Computed values

Calculations on ZrMoN [P4/nmm] (+1% uniaxial strain along [110]) with DFT-LDA yield a computed band-gap energy of 0.00 eV.